Calculated properties

Calculations on Zn<sub>2</sub>SiF<sub>8</sub>(001) (C2/m) (8.5 Å thick film) with PBEsol yield a CBM depth below vacuum of 3.89 eV.

With HSE12, we obtain for the (110) surface of Ta4Ru5Zn (P4/mmm) (4.5 Å film) (remark: doubtful: it includes the strain energy of another functional's geometry) a surface energy per unit area of 2.42 J/m^2.

Calculations on an O<sub>N</sub> center in BeCa<sub>2</sub>N<sub>2</sub> (I4/mmm) (sublattice concentration 1/10) with SevenNet-l3i5+D3(BJ) (machine-learned potential) yield a substitution energy E<sub>sub</sub> of -3.63 eV.

With PBEsol, we obtain for SnSc<sub>3</sub>(111) (Pm-3m) (5.1 Å thick film) an E<sub>vac</sub> − E<sub>F</sub> of 3.73 eV.

With rigid-ion Morse (force field), we obtain for TiZr<sub>3</sub>Mg<sub>4</sub>O<sub>12</sub> (P-1) a VRH shear modulus G of 97.76 GPa, a Young's modulus E in the Hill approximation of 247.8 GPa, a highest phonon frequency at q = 0 for the cell used in the calculation of 878.8 cm⁻¹, a VRH Poisson's ratio of 0.267, a longitudinal sound velocity v<sub>l</sub> (polycrystalline) of 8.250 km s⁻¹ and a shear sound speed (polycrystalline) of 4.650 km s⁻¹.

With mBEEF, we obtain for AlIrO<sub>4</sub> (P2<sub>1</sub>/c) a density of electronic states g(E) within roughly 0.4 eV on either side of the Fermi level of 0.333 states/eV per atom.

Calculations on Ta2NbVO10 (Pm) with HSE06 yield an E<sub>f</sub> of -2.68 eV atom⁻¹.

Calculations on Au<sub>4</sub>Pt(101) (I4/m) (10.3 Å thick film) with r²SCAN yield an E<sub>vac</sub> − E<sub>F</sub> of 5.20 eV.

Calculations on CdMgSSe(110) (P4/mmm) (10.9 Å thick film) with PBEsol+D3(BJ) yield an IP of 5.10 eV.

Calculations on an As<sub>Se</sub> center (site 1 of 7) in Mo<sub>3</sub>TaSe<sub>7</sub>Te (P1) (sublattice concentration 1/14) with GAM (remark: doubtful: it includes the strain energy of another functional's geometry) yield a substitution energy E<sub>sub</sub> of 1.30 eV.

With WC, we obtain for a neutral V<sub>Ca</sub> center in Bi<sub>4</sub>ZnMgCa<sub>2</sub> (I-4m2) (supercell of 32 atoms) (remark: doubtful) a density of electronic states g(E) within roughly 0.4 eV on either side of the Fermi level of 0.277 states/eV per atom.

Calculations on AgAuMg<sub>2</sub>(110) (Fm-3m) (13.8 Å thick film) with PBEsol yield an E<sub>vac</sub> − E<sub>F</sub> of 4.09 eV.

Calculations on a Ca<sub>Na</sub> center in Bi<sub>2</sub>LaLi<sub>2</sub>Na (C2/m) (sublattice concentration 1/4) with HISS (remark: doubtful) yield a total magnetization of the cell of 0.500 μ_B and a largest on-site spin moment of 0.055 μ_B.

With HSE06, we obtain for an O<sub>P</sub> center (site 2 of 6) in GaB<sub>5</sub>P<sub>6</sub> (P3m1) (16.7% O-doped) a density of electronic states g(E) within roughly 0.4 eV on either side of the Fermi level of 0.106 states/eV per atom.

With r²SCAN, we obtain for a neutral V<sub>La</sub> center (site 2 of 2) in La<sub>6</sub>CO<sub>5</sub> (C2/m) (36-atom supercell, elemental reference states) a defect formation enthalpy ΔH<sub>f</sub> of 2.23 eV.

With r²SCAN, we obtain for the (100) surface of Zn7Al (I4/mmm) (3.9 Å film) an avg. NN distance r<sub>NN</sub> of 2.675 Å, a vertical distance between the film's topmost and bottommost nuclei of 2.206 Å and a separation of the closest pair of atoms of 2.661 Å.